First-principles data

Crystal  System  Theory  Electron effective mass [electron masses]
SnGeSe2  ultrathin sheet, biaxially strained in plane by +2.4%  DFT-LDA  0.15